Calculated properties

compound  space group  functional  result
Hf3NiAu2Al3  P-62m  r²SCAN  V/N 17.3 Å³/atom
Rb₂ScSe₄U  P2/m, No. 10  r2SCAN+rVV10  nearest-neighbour Sc–Se distance 2.76 Å; nearest-neighbour U–Se distance 2.92 Å; nearest-neighbour Rb–Se distance 3.34 Å
Cr₂InSe₄  Fd3̄m, No. 227  r²SCAN  η_Q(Se) 0.00
BiLiPd₆  P4/mmm, No. 123  r²SCAN  reflectance at 450 nm 61 %; reflectance at 550 nm 64 %; reflectance at 633 nm 64 %; reflectance at 650 nm 64 %
As₂BK₂Rb  C2/c, No. 15  r2SCAN+rVV10  electron effective mass m* 0.57 m0
CoGe₃La  I4mm, No. 107  r²SCAN  reflectance at 450 nm 49 %; reflectance at 550 nm 57 %; reflectance at 633 nm 58 %; reflectance at 650 nm 57 %
CsO₄PbTa  P2₁/m, No. 11  r2SCAN+rVV10  effective electron mass at 7° to the a direction 0.44 m0; m_e* along b 0.52 m0; electron effective mass along a direction 7° from the reciprocal axis c* 2.4 m0
BaGa₂Pt₂Sr  P3̄m1, No. 164  r²SCAN  average atomic basin volume of barium from Bader analysis 27.4 Å3; average atomic basin volume of strontium from Bader analysis 19.1 Å3; average atomic basin volume of platinum from Bader analysis 32.4 Å3; average atomic basin volume of gallium from Bader analysis 20.4 Å3